Calculated properties

orthorhombic Ag2ClF2 (Fddd); PBEsol (remark: without LO-TO splitting); highest optical phonon frequency at Γ 357 cm^-1
monoclinic MnTe2S6 (C2/m); rVV10 (remark: without LO-TO splitting); highest optical phonon frequency at Γ 328 cm^-1
monoclinic Ni2VTe3 (P2_1/m); rVV10 (remark: without LO-TO splitting); highest optical phonon frequency at Γ 261 cm^-1
PbSnSSe (Cm); PBEsol (remark: without LO-TO splitting); highest optical phonon frequency at Γ 244 cm^-1
hexagonal BiInNi3 (P-6m2); PBEsol (remark: without LO-TO splitting); highest optical phonon frequency at Γ 253 cm^-1
orthorhombic Al5AuPtSr (Imm2); PBEsol (remark: without LO-TO splitting); highest optical phonon frequency at Γ 431 cm^-1
monoclinic Ru2Y3Ge4 (C2/m); PET-MAD-S 1.6 (machine-learned potential) (remark: without LO-TO splitting); highest optical phonon frequency at Γ 274 cm^-1
tetragonal GaNi5Se2 (I4/mmm); rVV10 (remark: without LO-TO splitting); highest optical phonon frequency at Γ 287 cm^-1